With r²SCAN + spin-orbit coupling, we obtain for LiCa2SiN3 in P21/c a SOC-induced valence-band spin splitting of 0.00 meV, a linear-in-k valence-band spin-splitting parameter of 0.00 eV Å, a conduction-band spin splitting of 0.00 meV and a linear spin-splitting coefficient of the conduction band of 0.00 eV Å.
With r²SCAN + spin-orbit coupling, we obtain for SrPb2O2Se in P21/m a SOC-induced valence-band spin splitting of 0.00 meV, a linear-in-k valence-band spin-splitting parameter of 0.00 eV Å, a conduction-band spin splitting of 0.00 meV and a linear spin-splitting coefficient of the conduction band of 0.00 eV Å.
Calculations on CdZnS2 in Pmc21 with r²SCAN + spin-orbit coupling yield a SOC-induced valence-band spin splitting of 0.00 meV and a conduction-band spin splitting of 0.00 meV.
With r²SCAN + spin-orbit coupling, we obtain for Ca2VO4Cl in Pbcm a SOC-induced valence-band spin splitting of 0.00 meV, a linear-in-k valence-band spin-splitting parameter of 0.00 eV Å, a conduction-band spin splitting of 0.00 meV and a linear spin-splitting coefficient of the conduction band of 0.00 eV Å.